Computed values

As measured, TlAgCs2Cl6 (Fm-3m) has a band gap of 1.96 eV (double perovskite, direct, parity-forbidden transition). According to LDA, TlAgCs2Cl6 (space group Fm-3m) has a calculated band gap of 0.00 eV.
At the LDA level, Li2SnMg2Te4 (space group C2/m) shows a calculated band gap of 0.98 eV.